Li4GaRuO6 (C2) was studied in r2SCAN shifted to the HSE06 gap, where its energy at which direct absorption first reaches 1 per micrometre equals 2.89 eV, its theoretical absorption onset relative to the band gap equals 0.09 eV, its energy at which direct absorption first reaches 10 per micrometre equals 3.07 eV, its absorption coefficient at 589 nm from direct transitions equals 0.00 per μm and its η$_{max}$ of an ideal 0.5 μm thick solar cell (direct transitions only) equals 5.7 %.
Within r2SCAN+rVV10 shifted to the HSE06 gap, (C$_{10}$H$_{6}$)(C$_{8}$H$_{4}$N$_{2}$) (No. 2) is found to have an energy at which direct absorption first reaches 1 per micrometre of 3.46 eV, a theoretical absorption onset relative to the band gap of 0.03 eV, an energy at which direct absorption first reaches 10 per micrometre of 3.58 eV, an absorption coefficient at 589 nm from direct transitions of 0.00 per μm and a η$_{max}$ of an ideal 0.5 μm thick solar cell (direct transitions only) of 1.1 %.